First-principles data

crystal, symmetry, case, functional, remark, result
Al₃S₄, P-43m, -, GGA-PBEsol, -, average DOS within approximately ±0.2 eV of the Fermi level 0.321 states/eV per atom; energy per atom referenced to the C2/m structure 79.93 meV atom⁻¹
PdPtSi, P4/nmm, -, DFT-LDA, -, average DOS within approximately ±0.2 eV of the Fermi level 0.288 states/eV per atom
Pd3AuZn, C2/c, -, HSE06 hybrid DFT, -, average DOS within approximately ±0.2 eV of the Fermi level 0.237 states/eV per atom
Y₅LiIn₄, P4/mmm, -, OFR2, -, average DOS within approximately ±0.2 eV of the Fermi level 0.707 states/eV per atom
Fe₃TlGe₂, P6/mmm, -, DFT-LDA, not the ground state, average DOS within approximately ±0.2 eV of the Fermi level 0.811 states/eV per atom; spin polarisation in the vicinity of the Fermi level -54.75 %; highest spin magnetic moment among all atomic sites 1.461 Bohr magnetons
Zr3NbAl2C2, P3m1, on the lattice of Zr3NbIn2C2, HSE06 hybrid DFT, -, average DOS within approximately ±0.2 eV of the Fermi level 0.269 states/eV per atom
ScHfIrCo, F-43m, +1% biaxial strain in the (110) plane, r2SCAN meta-GGA, -, average DOS within approximately ±0.2 eV of the Fermi level 0.312 states/eV per atom; average Fermi velocity 5.047 10⁵ m/s; spin polarisation in the vicinity of the Fermi level 69.19 %; highest spin magnetic moment among all atomic sites 1.454 Bohr magnetons
BaIrPb, P4/nmm, at 6 GPa, optB86b-vdW, -, average DOS within approximately ±0.2 eV of the Fermi level 0.721 states/eV per atom